Calculated properties

When Ti substituting for Ru at the Σ3 (112)[1-10] symmetric tilt grain boundary in CsCl-type RuAl (substituting for Ru 1.3 Å from the boundary plane, one solute atom per 0.87 nm²) is calculated with r²SCAN (remark: not checked against measurements; the host has moments that may be an artifact), the segregation energy from a substitutional site in bulk RuAl (negative if bound) is -0.82 eV.